Simulation summary

Crystal, Symmetry, Case, Theory, Remark, Result
rhombohedral AlS6ScY2, R3, -, MACE-MPA-0+D3(BJ) (machine-learned potential), -, stiffness matrix element C44 36.06 GPa; νH 0.337; polycrystalline P-wave velocity 5.884 km/s; transverse wave speed cT in a polycrystalline solid 2.921 km/s; elastic-constant Debye temperature TD 353.0 K
hexagonal CuNbPt, P-6m2, -, PET-OMAD-S (machine-learned potential), -, stiffness matrix element C44 44.35 GPa; νH 0.346; polycrystalline P-wave velocity 4.766 km/s; transverse wave speed cT in a polycrystalline solid 2.311 km/s; elastic-constant Debye temperature TD 316.6 K
tetragonal Al5IrRh4, P4/m, -, MACE-MPA-0 (machine-learned potential), -, stiffness matrix element C44 120.9 GPa; νH 0.288; polycrystalline P-wave velocity 6.240 km/s; transverse wave speed cT in a polycrystalline solid 3.403 km/s; elastic-constant Debye temperature TD 474.2 K
tetragonal tantalum arsenide, I4_1md, at 12 GPa, DFT-PBEsol, -, stiffness matrix element C44 106.0 GPa; νH 0.298; polycrystalline P-wave velocity 5.460 km/s; transverse wave speed cT in a polycrystalline solid 2.927 km/s; elastic-constant Debye temperature TD 385.0 K
cubic GaNiSn, F-43m, -, DFT-PBEsol, -, stiffness matrix element C44 42.93 GPa; νH 0.319; polycrystalline P-wave velocity 4.484 km/s; transverse wave speed cT in a polycrystalline solid 2.314 km/s; elastic-constant Debye temperature TD 299.6 K
tetragonal AlCdIr4Si2Sr4, I4mm, -, PET-OMat-S (machine-learned potential), -, stiffness matrix element C44 21.06 GPa; νH 0.198; polycrystalline P-wave velocity 3.369 km/s; transverse wave speed cT in a polycrystalline solid 2.068 km/s; elastic-constant Debye temperature TD 235.0 K
trigonal Pb5Se3SnTe3, P3m1, -, GFN1-xTB (tight binding), -, stiffness matrix element C44 110.6 GPa; νH 0.286; polycrystalline P-wave velocity 4.249 km/s; transverse wave speed cT in a polycrystalline solid 2.325 km/s; elastic-constant Debye temperature TD 256.5 K
hexagonal Al3AsP2, P6_3mc, -, PET-MAD-S 1.6+D3(BJ) (machine-learned potential), -, stiffness matrix element C44 37.18 GPa; νH 0.259; Vickers hardness (empirical model) 6.875 GPa; polycrystalline P-wave velocity 6.991 km/s; transverse wave speed cT in a polycrystalline solid 3.987 km/s; elastic-constant Debye temperature TD 477.8 K
trigonal O6PtSrW, P312, -, PET-OMat-S (machine-learned potential), -, stiffness matrix element C44 33.57 GPa; νH 0.324; polycrystalline P-wave velocity 4.508 km/s; transverse wave speed cT in a polycrystalline solid 2.301 km/s; elastic-constant Debye temperature TD 313.2 K
La4Y2O9, P-3m1, -, MACE-MPA-0 (machine-learned potential), -, stiffness matrix element C44 61.24 GPa; νH 0.391; polycrystalline P-wave velocity 4.920 km/s; transverse wave speed cT in a polycrystalline solid 2.081 km/s; elastic-constant Debye temperature TD 280.1 K
hexagonal B6Nb2Zn, P6/mmm, -, PET-OMat-S (machine-learned potential), -, stiffness matrix element C44 118.4 GPa; νH 0.253; polycrystalline P-wave velocity 8.167 km/s; transverse wave speed cT in a polycrystalline solid 4.696 km/s; elastic-constant Debye temperature TD 738.8 K
tetragonal Al2Se5, I4/m, -, PET-MAD-S 1.6 (machine-learned potential), -, stiffness matrix element C44 20.13 GPa; νH 0.155; polycrystalline P-wave velocity 3.620 km/s; transverse wave speed cT in a polycrystalline solid 2.313 km/s; elastic-constant Debye temperature TD 257.7 K
TaNb3Mo2C3, P3m1, -, PET-MAD-S 1.6 (machine-learned potential), -, stiffness matrix element C44 54.04 GPa; νH 0.341; polycrystalline P-wave velocity 6.040 km/s; transverse wave speed cT in a polycrystalline solid 2.967 km/s; elastic-constant Debye temperature TD 416.4 K
tetragonal ordered GaAs0.2Sb0.8, I-4m2, -, DFT-PBEsol, -, stiffness matrix element C44 39.92 GPa; νH 0.254; Vickers hardness (empirical model) 4.804 GPa; polycrystalline P-wave velocity 4.177 km/s; transverse wave speed cT in a polycrystalline solid 2.398 km/s; elastic-constant Debye temperature TD 263.3 K
Ti4SiC2S, P-6m2, -, PET-OMat-S (machine-learned potential), -, stiffness matrix element C44 140.3 GPa; νH 0.218; polycrystalline P-wave velocity 8.573 km/s; transverse wave speed cT in a polycrystalline solid 5.145 km/s; elastic-constant Debye temperature TD 725.0 K
trigonal C2P2TiV3, P3m1, -, MACE-MPA-0 (machine-learned potential), -, stiffness matrix element C44 182.2 GPa; νH 0.248; polycrystalline P-wave velocity 8.811 km/s; transverse wave speed cT in a polycrystalline solid 5.097 km/s; elastic-constant Debye temperature TD 750.9 K
rhombohedral Ga4Ir2Sc, R-3m, -, SevenNet-0 (machine-learned potential), -, stiffness matrix element C44 19.69 GPa; νH 0.423; polycrystalline P-wave velocity 4.090 km/s; transverse wave speed cT in a polycrystalline solid 1.497 km/s; elastic-constant Debye temperature TD 199.0 K
tetragonal GaNiPt2, P4/mmm, -, DFT-HSE06, "doubtful: the run may have ended in a false, metastable or unconverged electronic or spin state", stiffness matrix element C44 92.87 GPa; largest atomic spin magnetic moment 1.133 Bohr magnetons
tetragonal PdTa2, P4/nmm, -, PET-MAD-S 1.6 (machine-learned potential), -, stiffness matrix element C44 85.29 GPa; νH 0.362; polycrystalline P-wave velocity 3.902 km/s; transverse wave speed cT in a polycrystalline solid 1.815 km/s; elastic-constant Debye temperature TD 236.8 K
cubic HfO8Zn6, Fm-3m, -, HISS, -, stiffness matrix element C44 89.48 GPa; νH 0.326; polycrystalline P-wave velocity 5.840 km/s; transverse wave speed cT in a polycrystalline solid 2.965 km/s; elastic-constant Debye temperature TD 450.2 K
tetragonal Ag2In4Sc, P4/mmm, -, PET-MAD-S 1.6 (machine-learned potential), -, stiffness matrix element C44 28.07 GPa; νH 0.332; polycrystalline P-wave velocity 3.449 km/s; transverse wave speed cT in a polycrystalline solid 1.728 km/s; elastic-constant Debye temperature TD 205.4 K
trigonal C3MoNbTa4, P3m1, -, MACE-MPA-0 (machine-learned potential), -, stiffness matrix element C44 79.57 GPa; νH 0.324; polycrystalline P-wave velocity 5.684 km/s; transverse wave speed cT in a polycrystalline solid 2.900 km/s; elastic-constant Debye temperature TD 405.0 K
tetragonal BGa3N2P2, P-4m2, -, PET-OMAD-S (machine-learned potential), -, stiffness matrix element C44 109.8 GPa; νH 0.266; Vickers hardness (empirical model) 11.70 GPa; polycrystalline P-wave velocity 7.087 km/s; transverse wave speed cT in a polycrystalline solid 4.002 km/s; elastic-constant Debye temperature TD 559.3 K
PdCuIn2, P4/mmm, -, PET-OMat-S (machine-learned potential), -, stiffness matrix element C44 35.30 GPa; νH 0.394; polycrystalline P-wave velocity 3.568 km/s; transverse wave speed cT in a polycrystalline solid 1.490 km/s; elastic-constant Debye temperature TD 192.4 K
cubic AsNiSc, F-43m, -, DFT (LDA), -, stiffness matrix element C44 83.82 GPa; νH 0.259; polycrystalline P-wave velocity 6.214 km/s; transverse wave speed cT in a polycrystalline solid 3.542 km/s; elastic-constant Debye temperature TD 471.1 K
Ta2NbRu, Fm-3m, -, DFT-r2SCAN, -, stiffness matrix element C44 75.84 GPa; νH 0.325; polycrystalline P-wave velocity 5.071 km/s; transverse wave speed cT in a polycrystalline solid 2.585 km/s; elastic-constant Debye temperature TD 337.9 K
trigonal S3Se2TeZn6, P3m1, -, MACE-MPA-0 (machine-learned potential), -, stiffness matrix element C44 21.00 GPa; νH 0.309; polycrystalline P-wave velocity 4.382 km/s; transverse wave speed cT in a polycrystalline solid 2.305 km/s; elastic-constant Debye temperature TD 270.4 K
tetragonal CaPt2Y, P4/mmm, -, PET-OMat-S (machine-learned potential), -, stiffness matrix element C44 30.12 GPa; νH 0.330; polycrystalline P-wave velocity 3.420 km/s; transverse wave speed cT in a polycrystalline solid 1.723 km/s; elastic-constant Debye temperature TD 206.4 K
rhombohedral Cd3Mg2SSe4, R3m, -, SevenNet-l3i5 (machine-learned potential), -, stiffness matrix element C44 14.27 GPa; νH 0.341; polycrystalline P-wave velocity 3.958 km/s; transverse wave speed cT in a polycrystalline solid 1.945 km/s; elastic-constant Debye temperature TD 214.1 K
CdBe4S4Se, R3m, -, PET-MAD-S 1.6 (machine-learned potential), -, stiffness matrix element C44 35.33 GPa; νH 0.272; polycrystalline P-wave velocity 6.221 km/s; transverse wave speed cT in a polycrystalline solid 3.484 km/s; elastic-constant Debye temperature TD 451.2 K
trigonal GaInN3Sc, P3m1, -, PET-MAD-S 1.6 (machine-learned potential), -, stiffness matrix element C44 96.32 GPa; νH 0.294; polycrystalline P-wave velocity 7.207 km/s; transverse wave speed cT in a polycrystalline solid 3.890 km/s; elastic-constant Debye temperature TD 580.6 K
tetragonal Ru2TaV, P4/mmm, -, HSE12s, -, stiffness matrix element C44 89.42 GPa